{"compound": "Pb3MgSe4", "space_group": "Pm-3m, No. 221", "method": "DFT-PBEsol", "remark": "doubtful: the cell and its end members may not have kept one structure", "alloy formation enthalpy from the Fm-3m parent compounds PbSe and MgSe [meV atom⁻¹]": 79.01}